r2SCAN+U predicts that Fe₂BaO₃ (space group Immm) has a formation energy from the elements of -1.95 eV atom⁻¹.
r2SCANh gives zinc hexathiohypodiphosphate (space group C2/m) a formation energy from the elements of -0.55 eV atom⁻¹.
r2SCAN+rVV10 gives In₂MgPo₄ (space group R3̄m) a formation energy from the elements of -0.39 eV atom⁻¹.
r2SCAN gives BaHgSn (space group Pnma) a formation energy from the elements of -0.68 eV atom⁻¹.